Calculated properties

A (0001) slab of hcp Mg (No. 194) (15.5 Å slab) was studied in PBEsol, where its density of states within about 0.2 eV of the Fermi level equals 0.420 states/eV per atom.

Within LDA, the point defect O_N in willemite-II Si3N4 (1 in every 16 substituted) is found to have a calculated widest gap near the Fermi level of 3.657 eV and a calculated gap between filled and empty levels of 0.000 eV. In the lab, undoped Si3N4 (amorphous) shows a band gap of 5.0 eV (298 K).

Within HSE06@PBE, Rb4HCl3 (P4/mmm) is found to have a calculated smallest direct gap of 4.562 eV.

PtCoSi4 (No. 166) was studied in PBE, where its lattice constant a equals 3.898 Å and its lattice constant c equals 19.83 Å.

A (010) film of PdAuSn8 (about 12 Å thick (on the ordered crystal's own axes)) was studied in PBE, where its work function equals 4.00 eV.

Zr substituting for Hf in MoSi2-type Hf2Cu (I4/mmm) (under -0.8% of biaxial strain in the (001) plane, 10% Zr) was studied in r2SCAN, where its density of states within about 0.4 eV of the Fermi level equals 0.516 states/eV per atom.

Within PBEsol, SnBaS2 (No. 14) is found to have a formation energy of -1.34 eV/atom.

Within PBE, the point defect Vac_As× in BeLiAs (No. 129) (48-atom simulation cell) is found to have a calculated widest gap near the Fermi level of 0.869 eV and a calculated gap between filled and empty levels of 0.000 eV.

NbOBrI (No. 5) was studied in PBE+D3(BJ), where its formation energy equals -1.62 eV/atom.

The point defect Al_P× (site 2 of 3) in ordered AlP0.75Sb0.25 (No. 160) (32-atom simulation cell) was studied in PBEsol (remark: doubtful: the moment doesn't fit the electron count, so bands are partly filled on this k-mesh), where its calculated gap between filled and empty levels equals 0.000 eV.

Within PBE0@PBE, a neutral Hf-on-Zr antisite in HfZrO4 (P-4m2) (24-atom cell) is found to have a calculated widest gap near the Fermi level of 7.036 eV and a calculated gap between filled and empty levels of 7.036 eV.

The point defect S_Cl in Na2HCl (No. 166) (-0.8% (0001) biaxial strain ({111} of the parent cubic lattice), 1 out of 7 replaced) was studied in PBE, where its net spin moment of the cell equals 1 μB and its largest spin moment on one atom equals 0.836 μB.

Within PBEsol, a (11-20) slab of PdTeSe (No. 156) (7.8 Å slab) is found to have a density of states within about 0.2 eV of the Fermi level of 0.548 states/eV per atom.

Within r2SCAN, the (001) surface of B19 TiPt (Pmma) (14.5 Å film) (remark: doubtful: it includes the strain energy of another functional's geometry) is found to have a surface energy of 1.89 J/m2.

The point defect Nb_Al× (next to 8 Al, 3 Nb and 1 Ta) in ordered Ta0.5Nb0.5Al3 (No. 12) (24-atom simulation cell) was studied in LDA, where its density of states within about 0.4 eV of the Fermi level equals 0.329 states/eV per atom.

Within LDA, a (100) slab of ordered Cd0.2Hg0.8S (No. 44) (4.2 Å slab) is found to have an ionization energy of 5.82 eV.

Within HSE03, a free-standing 2D crystal of brucite-type H2FeO2 (5L) (remark: doubtful) is found to have a net magnetic moment of 0.64 μB/atom.

The point defect Si_P in GaAlNP (No. 160) (1 in every 7 substituted) was studied in PBEsol+D3(BJ) (remark: doubtful), where its net spin moment of the cell equals 0.246 μB and its largest spin moment on one atom equals 0.033 μB.

Within PBE, the point defect Si_N× (next to 4 Hf) in Hf5SiN8 (No. 216) (28 atoms per supercell, pure elements as reference) (remark: doubtful) is found to have a formation energy of 5.13 eV.

A (100) slab of ordered GaP0.4As0.6 (No. 44) (7.9 Å slab) was studied in PBE (remark: doubtful: it includes the strain energy of another functional's geometry), where its surface energy equals 0.66 J/m2.

Within PBEsol, the (100) surface of LaCuOSe (P4/nmm) (6.0 Å film) is found to have an electron affinity of 2.35 eV.

Within PBEsol, the (010) surface of NiCu5 (C2/m) (11.3 Å film) is found to have a surface energy of 1.93 J/m2.

Within LDA+U, a (100) slab of Co3LiNa2O6 (No. 12) (18.9 Å slab) is found to have an ionization energy of 4.16 eV.

Within r2SCAN, C15 Cu2Mg is found to have a density of states within about 0.4 eV of the Fermi level of 0.365 states/eV per atom.